Calculated properties

Pd3S2 (space group R32); r2SCAN; shear modulus: 33.9 GPa; Young's modulus: 92.6 GPa; Poisson ratio: 0.36; density: 7.41 g/cm³; hydrostatic bulk modulus: 113 GPa; universal anisotropy index: 0.58
CrMgN2 (space group P63/mmc, no. 194); r2SCAN; shear modulus: 196 GPa; Young's modulus: 448 GPa; Poisson ratio: 0.15; density: 5.00 g/cm³; hydrostatic bulk modulus: 210 GPa; universal anisotropy index: 0.06
CaPdRhSn (space group F-43m, no. 216); r2SCAN; shear modulus: 21.3 GPa; Young's modulus: 60.0 GPa; Poisson ratio: 0.41; density: 8.38 g/cm³; hydrostatic bulk modulus: 112 GPa; universal anisotropy index: 5.8
Sc3SnN (space group Cmmm); r2SCAN; shear modulus: 71.1 GPa; Young's modulus: 174 GPa; Poisson ratio: 0.22; density: 4.94 g/cm³; hydrostatic bulk modulus: 105 GPa; universal anisotropy index: 0.25
Hf2Mo3Cr (space group R-3m); r2SCAN; shear modulus: 63.0 GPa; Young's modulus: 170 GPa; Poisson ratio: 0.35; density: 11.2 g/cm³; hydrostatic bulk modulus: 178 GPa; universal anisotropy index: 0.16
Bi4Rh4Sr3 (space group I-43m, no. 217); r2SCAN+rVV10; shear modulus: 22.7 GPa; Young's modulus: 62.3 GPa; Poisson ratio: 0.37; density: 8.86 g/cm³; hydrostatic bulk modulus: 80.4 GPa; universal anisotropy index: 0.21
Cu2MnS3SeSn (space group Cm, no. 8); r2SCAN; shear modulus: 24.6 GPa; Young's modulus: 66.0 GPa; Poisson ratio: 0.34; density: 4.68 g/cm³; hydrostatic bulk modulus: 69.2 GPa; universal anisotropy index: 0.96
BaBi2 (space group P21/m, no. 11); r2SCAN+rVV10; shear modulus: 18.5 GPa; Young's modulus: 46.5 GPa; Poisson ratio: 0.25; density: 8.22 g/cm³; hydrostatic bulk modulus: 30.8 GPa; universal anisotropy index: 0.50
Ga2IrTi (space group Cmcm, no. 63); r2SCAN; shear modulus: 44.2 GPa; Young's modulus: 121 GPa; Poisson ratio: 0.37; density: 10.1 g/cm³; hydrostatic bulk modulus: 156 GPa; universal anisotropy index: 1.9
Ca3Ni7Al2 (space group R-3m); r2SCAN; shear modulus: 50.2 GPa; Young's modulus: 130 GPa; Poisson ratio: 0.29; density: 5.40 g/cm³; hydrostatic bulk modulus: 102 GPa; universal anisotropy index: 0.26
CoLi2O8W2 (space group P-1, no. 2); r2SCAN+U; shear modulus: 62.1 GPa; Young's modulus: 159 GPa; Poisson ratio: 0.28; density: 6.95 g/cm³; hydrostatic bulk modulus: 118 GPa; universal anisotropy index: 0.34
In3Se4 (space group P-43m, no. 215); r2SCAN+rVV10; shear modulus: 3.1 GPa; Young's modulus: 9.0 GPa; Poisson ratio: 0.45; density: 5.15 g/cm³; hydrostatic bulk modulus: 29.9 GPa; universal anisotropy index: 1.2
YAlTeO6 (space group P-31c); r2SCAN; shear modulus: 86.1 GPa; Young's modulus: 220 GPa; Poisson ratio: 0.28; density: 5.28 g/cm³; hydrostatic bulk modulus: 162 GPa; universal anisotropy index: 0.58
Be2F5Rb (space group C2, no. 5); r2SCAN; shear modulus: 15.1 GPa; Young's modulus: 36.3 GPa; Poisson ratio: 0.20; density: 2.93 g/cm³; hydrostatic bulk modulus: 18.3 GPa; universal anisotropy index: 2.0
Ga3Ge2Y3Zn (space group P-62m, no. 189); r2SCAN; shear modulus: 41.4 GPa; Young's modulus: 106 GPa; Poisson ratio: 0.28; density: 6.34 g/cm³; hydrostatic bulk modulus: 81.5 GPa; universal anisotropy index: 0.30
La2Ni3Si6 (space group Cmmm, no. 65); r2SCAN; shear modulus: 83.1 GPa; Young's modulus: 204 GPa; Poisson ratio: 0.23; density: 5.68 g/cm³; hydrostatic bulk modulus: 124 GPa; universal anisotropy index: 0.18
Cs2F6MnNa (space group I4/mmm, no. 139); r2SCAN+U; shear modulus: 21.2 GPa; Young's modulus: 54.2 GPa; Poisson ratio: 0.28; density: 4.57 g/cm³; hydrostatic bulk modulus: 40.5 GPa; universal anisotropy index: 0.42
AgCFeY2 (space group P4/mmm, no. 123); r2SCAN; shear modulus: 55.5 GPa; Young's modulus: 140 GPa; Poisson ratio: 0.26; density: 6.26 g/cm³; hydrostatic bulk modulus: 98.3 GPa; universal anisotropy index: 0.92
La3Zn3Ga2 (space group Cmcm); r2SCAN; shear modulus: 31.2 GPa; Young's modulus: 78.5 GPa; Poisson ratio: 0.26; density: 6.58 g/cm³; hydrostatic bulk modulus: 53.6 GPa; universal anisotropy index: 0.53
gamma-Cu3S3Sb; r2SCAN; shear modulus: 17.0 GPa; Young's modulus: 45.5 GPa; Poisson ratio: 0.34; density: 5.06 g/cm³; hydrostatic bulk modulus: 43.5 GPa; universal anisotropy index: 1.3; vs experiment: Cu3S3Sb (skinnerite, P21/c): density 5.1 g/cm³ (calculated from X-ray cell)
FeGaV (space group I4mm, no. 107); r2SCAN; shear modulus: 72.6 GPa; Young's modulus: 183 GPa; Poisson ratio: 0.26; density: 7.56 g/cm³; hydrostatic bulk modulus: 127 GPa; universal anisotropy index: 1.7
AsCsF4 (space group P21, no. 4); r2SCAN; shear modulus: 5.7 GPa; Young's modulus: 15.2 GPa; Poisson ratio: 0.33; density: 3.76 g/cm³; hydrostatic bulk modulus: 14.1 GPa; universal anisotropy index: 1.8
MgO6PdPt2 (space group Cmmm, no. 65); r2SCAN; shear modulus: 72.6 GPa; Young's modulus: 195 GPa; Poisson ratio: 0.34; density: 9.20 g/cm³; hydrostatic bulk modulus: 208 GPa; universal anisotropy index: 1.9
FrLiS (space group P4/nmm, no. 129); r2SCAN+rVV10; shear modulus: 15.6 GPa; Young's modulus: 38.6 GPa; Poisson ratio: 0.24; density: 5.41 g/cm³; hydrostatic bulk modulus: 23.4 GPa; universal anisotropy index: 1.7